Computed values

## amorphous InGaZnO4, O atom (bonded to 2 Ga and 1 Zn; 2.92 Å from the defect) at an O vacancy holding one H (charge -1; as H on metal; the missing O was bonded to 1 Ga and 3 Zn; nearest metals Zn at 1.8 Å, Zn at 1.9 Å, Zn at 2.0 Å, Ga at 3.0 Å and In at 3.3 Å)
DFT-r2SCAN results
remark: not checked against measurements; a learned potential made the glass; it may ionize in a larger cell; metals trap two of the electrons, and in HSE06 such forms are almost never as stable as charge +1; without the cell's charged background, about 0.2 eV higher per unit of positive charge; with the core hole its sign may differ
initial-state contribution to the O 1s binding energy shift from the average over O atoms in the defect-free film: -0.60 eV
O 1s binding energy shift in the initial-state approximation, relative to the same atom without the defect: -0.06 eV